First-principles data

Task: estimate the r2SCAN result for a neutral Ba monovacancy in Ba4Nb14O23 (Cmmm) (Ba-rich limit).
Answer: formation energy 4.0 eV

Q: What does r2SCAN give for a neutral Nb vacancy in BiNbO4 (Pnna) (Nb-rich)?
A: The formation energy is 14.0 eV.

Q: What does r2SCAN give for a neutral Ba monovacancy in BaZn3(BO3)2F2 (P-3) (Ba-rich limit)?
A: The formation energy is 11.1 eV.

Q: What does r2SCAN give for a neutral Al monovacancy in Pt2Al3 (P-3m1) (Wyckoff position 1a at (0, 0, 0), Al-rich limit)?
A: The formation energy is 2.5 eV.

Q: What does r2SCAN give for a neutral Ag monovacancy in AgCuF3 (P-1) (2i, frac. coords. 0.46 0.01 0.75, μ_Ag at the Ag-rich limit)?
A: The formation energy is 1.0 eV.

Task: estimate the r2SCAN result for a neutral Li vacancy in LiCuVO4 (Imma) (Li-rich).
Answer: formation energy 4.4 eV

Task: estimate the r2SCAN+rVV10 result for a neutral Sr monovacancy in Sr5Bi2O2 (P4/mmm) (4i, frac. coords. 0 0.5 0.28, μ_Sr at the Sr-rich limit).
Answer: formation energy 3.5 eV

Task: estimate the r2SCAN result for a neutral Fe monovacancy in Fe3Al2Si3 (P-1) (2i, frac. coords. 0.36 0.03 0.23, μ_Fe at the Fe-rich limit).
Answer: formation energy 1.8 eV